First-principles data

Within r²SCAN+rVV10, a shorted capacitor of polar (Pca21) ZrO2 (001) between Ti-ended TiN(111) electrodes (8 cation planes thick, rock-salt TiN strained to fit the film, abrupt single-domain model, polarization counted from cubic fluorite, with 1/2 N added for each outermost cation at its top interface, polarized toward the top interface, at the interface that the polarization points toward) (remark: not checked against measurements; the film reconstructed here) is found to have an areal number density of film Zr to electrode Ti contacts of 22.5 per nm², a smallest interatomic separation between film-side Zr and electrode-side Ti of 2.87 Å and an average Zr(film)–Ti(electrode) contact distance of 3.28 Å.